Crystal; Case; Functional; Remark; Result
SiO2(101) surface in the α-cristobalite phase with a silanol number of 4.9 OH/nm² (single silanols); etch step (*O)3SiF + CF4(g) → (*O)2SiF2 + *OCF3 (CF4 breaking the Si-O back bond), 1.63 nm² cell; RPBE//r2SCAN+rVV10; not checked against measurements; "adsorption energy before reaction (negative if bound) 0.13 eV; reaction energy (from the separated reactants to the product) 1.42 eV"
gaseous MoO2Cl(OMe2); name: chloro(dimethyl ether)dioxomolybdenum; ωB97M-V//ωB97X-D3(BJ); "not checked against measurements; a ground state's spin is unsure"; adiabatic electron affinity (the anion is in loosely held pieces) 1.61 eV
GaN (wurtzite), Lu content 4.17% of cation sites; stress-free, one quasi-random Ga46Lu2N48 cell; r²SCAN; the same calculation in r2SCAN+rVV10 missed its lab check; "optical permittivity perpendicular to c 5.45; optical permittivity along c 5.60"
Si(100)-(2×1), with one H on each dimer atom; "etch step (*Si)2(*SiH)GeH + F2(g) → (*Si)(*SiH)GeHF + *SiF (F2 breaking the Ge-Si back bond; Ge in place of the reacting Si atom), 1.18 nm² cell"; r2SCAN+rVV10; -; zero-point correction to the reaction energy (from the separated reactants to the product) 0.06 eV